Within B3LYP-D4/C-PCM with 12 explicit outer waters, the aqueous species Cd(SO4)2(H2O)4²⁻ (octahedral, singlet, ligand bound by 2 sulfuryl O; ligand, in any protonation state: sulfate) is found to have a mean Cd–O_sulfuryl distance of 2.300 Å, a ⟨r(Cd–OH2)⟩ of 2.367 Å, a number of solute–outer water hydrogen bonds with the solute as donor of 4 and a number of hydrogen bonds accepted from outer-sphere water molecules of 9.
Within HSE06, Mg on Al's site next to Ti on Al's site in wurtzite AlN in P63mc (charge -1, spin 1/2, about Cs symmetry, nucleus: Ti with 4 N at 1.90 to 2.09 Å, part of the defect and with the most spin) (remark: transition-metal guests' couplings missed their lab check; much of the isotropic part may be the PAW potential's error; the orbital term is left out, and may be large) is found to have a smallest-magnitude principal value of the ⁴⁷Ti hyperfine tensor of 22.3 MHz, a principal titanium-47 hyperfine parameter of intermediate magnitude of 23.0 MHz, a ⁴⁷Ti hyperfine matrix eigenvalue with the largest absolute value of 70.6 MHz and a core-polarization contribution to the ⁴⁷Ti isotropic hyperfine coupling of 55.2 MHz.
One impact of a neutral 25 eV Ar atom on α-quartz SiO2(0001) with 9.7 geminal silanols per nm², after 9.7 exchanges per nm² of OH for F (incident along the normal, on a line that passes 1.19 Å from F 1.3 Å above the top and 1.39 Å from Si at the top, slab at 0 K, depths below the host's highest atom, negative above it) was studied in r2SCAN molecular dynamics (remark: one trajectory, not a mean), where its projectile d_NN (t = 1.2 fs) equals 3.25 Å, its projectile d_NN (t = 7.1 fs) equals 2.65 Å, its projectile d_NN (t = 13.1 fs) equals 2.11 Å, its projectile d_NN (t = 19.3 fs) equals 1.75 Å, its projectile d_NN (t = 20.7 fs) equals 1.74 Å and its projectile d_NN (t = 26.5 fs) equals 1.97 Å.
Within rev-vdW-DF2, one Zr atom filling a monovacancy 4.7 Å beneath the Al(111) surface is found to have a h_Zr above the clean-surface top atomic plane of -4.75 Å, an off-site displacement of Zr of 0.05 Å, a Zr–Al nearest-neighbour distance of 2.88 Å, a Bader net atomic charge Q(Zr) of 0.67 e and a maximum atomic displacement d_max in the host of 0.06 Å.
The ledge along [1-11] on the (110)-oriented surface of tungsten disilicide (WSi2) (C11b structure, unreconstructed single-layer step from the (4 3 -1) vicinal with 13.7 Å terraces, PBEsol lowest-energy edge termination at midway chemical potentials, least-coordinated atom Si (5 neighbours), stoichiometric) was studied in RPBE on rescaled PBEsol geometries (remark: the same calculation in r2SCAN+rVV10 missed its lab check), where its step energy per repeat unit along the edge equals 288 meV and its step energy per unit length equals 63.0 meV/Å.
The etch step *TiF + HF(g) → *TiF-F + H (on 1 O) (HF splitting its H-F bond) on fluorinated anatase TiO2(001) with 4.7 terminal F per nm² (in-plane supercell area: 1.28 nm2) was studied in HSE06-D3(BJ)//r2SCAN+rVV10 (remark: not checked against measurements), where its reactant adsorption energy before reaction (negative means binding) equals -0.35 eV and its ΔE from the separated reactants to the product equals -0.80 eV.
Within HSE06 on r2SCAN geometries, an O atom (bonded to 2 In and 2 Zn; 2.88 Å from the defect) at an O vacancy (charge 0; the missing O was bonded to 3 In and 2 Zn; nearest metals Zn at 1.6 Å, In at 1.9 Å, In at 2.4 Å, Zn at 2.4 Å and In at 2.7 Å) in amorphous In-Zn oxide (In:Zn = 1:2) (remark: such values missed their lab check; a learned potential made the glass; includes a lasting rearrangement of the glass) is found to have a NQCC C_Q for ¹⁷O of 3.54 MHz.
Within r2SCAN on r2SCAN+rVV10 geometries, Br_Se-substituted γ-InSe (R3m) at an Br fraction of 2% on the Se site, 3.4×10²⁰ cm⁻³ (bulk layered crystal, charge-neutral dopants in a periodic supercell, site adjacent to 3 In (upper half of its layer in z), lattice of the undoped host from r2SCAN+rVV10, local symmetry 3m, spin-orbit omitted) (remark: not checked against measurements; another form is close in energy, and other methods may prefer it) is found to have a free-electron count per dopant of 1.
Within r2SCAN ΔSCF on r2SCAN+rVV10 geometries, a C atom (bonded to H, 2 C and Ru; one of 4 alike) of intact adsorbed Ru(EtCp)2 on bare Cu(100) (coverage 0.99 per nm²) (remark: its lab check passed, but had no case like this; partly dissociated, with a bond stretched by over 18%; a charge-transfer final state, so the main line may lie higher) is found to have a C 1s BE (vs. E_F, one-point calibration to experiment) of 284.87 eV.
The reaction 1/2 H2(g) → H(surface) on H-terminated Ge(111) (one H per top Ge atom) with 1.6 H per nm² additionally adsorbed (in-plane supercell area: 1.25 nm2) was studied in rev-vdW-DF2//r2SCAN+rVV10 (remark: r2SCAN+rVV10 missed its lab check on metals; a rebuilt layer, which a real surface needn't reach), where its average ΔE of reaction over the coverage range from zero to the present coverage equals 0.39 eV.
a single Fe adatom on monolayer 1T-PtSe2 was studied in r2SCAN+rVV10 (remark: may depend on the cell and k-mesh), where its nearest-neighbor Se distance at the saddle point of the minimum-barrier hop equals 2.32 Å, its h_TS of the easiest hop (zero at the clean surface's outermost atom) equals 1.44 Å, its Bader charge at the saddle point for the most favorable hop equals 0.63 e and its magnitude of the adatom's Hirshfeld magnetic moment (spin only) at the easiest hop's transition state equals 3.22 Bohr magnetons.
Within r²SCAN, an O atom (bonded to 3 Zn; to 4 Zn without the defect; 3.16 Å from the defect) at interstitial H (charge -1; as a hydroxyl; nearest metals Zn at 2.4 Å, Zn at 2.5 Å, Zn at 2.5 Å, Zn at 2.6 Å and Ga at 2.8 Å) in gallium zinc oxide (amorphous, 1 Ga per 5 Zn) (remark: such values missed their lab check; a learned potential made the glass; metals trap two of the electrons, and in HSE06 such forms are almost never as stable as charge +1; includes a lasting rearrangement of the glass) is found to have a NQCC C_Q for ¹⁷O of 3.57 MHz and a quadrupolar asymmetry of 0.48.
A Zn atom (bonded to 4 O; 3.03 Å from the defect) at interstitial H (charge +1; as a hydroxyl; nearest metals Ga at 2.5 Å, In at 2.7 Å, In at 3.0 Å, Zn at 3.0 Å and Ga at 3.1 Å) in amorphous indium gallium zinc oxide with an atomic ratio of In:Ga:Zn = 1:2:1 was studied in r²SCAN (remark: not checked against measurements; a learned potential made the glass; without the cell's charged background, about 0.2 eV higher per unit of positive charge; with the core hole its sign may differ), where its initial-state Zn 1s binding energy relative to the average for zinc in the defect-free film equals -0.03 eV and its initial-state Zn 1s core-level binding energy shift relative to the same atom in the defect-free structure equals 0.06 eV.
Al-site Si (SiAl) in Ni2Al3 in P-3m1, No. 164 (most stable of the symmetry-inequivalent sites) was studied in PBEsol on r2SCAN geometries (remark: not checked against measurements), where its defect formation energy of dissolved Si, chemical potentials fixed by bulk Si and bulk Al equals -0.12 eV.
the gas-phase dissociative ionization e⁻ + BCl2(iPr-amd) → BCl2⁺ + iPr-amd + 2 e⁻ (iPr-amd: N,N'-diisopropylacetamidinato) was studied in ωB97M-V//ωB97X-D3(BJ) (remark: not checked against measurements), where its 0 K thermochemical limit for the reaction equals 12.71 eV.
Antisite disorder in TiSi in Pnma (long-range order parameter 0.75, where 1 is ordered and 0 random, begun with parallel moments) was studied in PBEsol (remark: the lattice partly rebuilt itself on relaxing; a cell changed shape, which a film might not allow; relaxed without spin), where its typical spacing from one silicon atom to the closest other silicon atom equals 2.39 Å, its typical interatomic distance from silicon to the closest titanium atom equals 2.52 Å and its typical spacing from one titanium atom to the closest other titanium atom equals 2.91 Å.